compound  space group  case  functional  remark  result
La2AsSe  P4/mmm, #123  neutral lanthanum monovacancy (V_La) (next to 2 As and 4 Se), supercell of 32 atoms  r2SCAN  -  density of states within about 0.4 eV of the Fermi level 0.320 states/eV per atom
Pd8Zn2As  Immm  neutral Zn vacancy, 33-atom cell  r2SCAN  -  mean outward shift of the defect site's first shell of neighbours -0.025 Å; largest shift of a host atom 0.140 Å
In4AuPd  P4/mmm, #123  -  r2SCAN  -  energy of formation -0.40 eV per atom
Co2CuTe4  I41/amd, #141  neutral interstitial copper (Cu_i), supercell of 28 atoms  HSE06  -  density of states within about 0.4 eV of the Fermi level 0.212 states/eV per atom
GeSiO4 (001) surface  P-421m, #113  16.8 Å thick film  PBE0@PBE  -  computed smallest direct gap 3.703 eV
GeSi3  P-4m2  neutral Ge vacancy (site 1 of 2), 48-atom cell, Si-rich  r2SCAN  doubtful: a label or description may not fit the structure that was computed  defect formation energy 3.16 eV
InAlS2  Ima2  (010) surface, 4.5 Å film  mBEEF  doubtful: it includes the strain energy of another functional's geometry  surface energy 0.45 J/m²
Ni2Pt6Nb  C2/m, #12  -  MACE-MPA-0 (machine-learned potential)  without LO-TO splitting  top optical phonon 207 cm⁻¹
Zr4AlGe7  C2  neutral Al-on-Ge antisite (site 5 of 5), 48-atom cell, from the pure elements  r²SCAN+SOC  doubtful: it includes the strain energy of another functional's geometry  defect formation energy 0.15 eV
Si3CGe2  Cm, #8  -  HSE06  -  density of states within about 0.4 eV of the Fermi level 0.014 states/eV per atom
MoYN3 (010) surface  P21/m, #11  5.4 Å thick film  PBEsol  -  electron affinity 3.07 eV
SnZn2SiO6  C2, #5  -  MS0  -  computed widest gap near the Fermi level 2.358 eV; computed gap between filled and empty levels 2.358 eV